Simulation summary

| crystal | space group | functional | energy of formation [eV/atom] |
|---|---|---|---|
| Ta2MoSi6 | C222 | DFT (PBEsol) | -0.57 |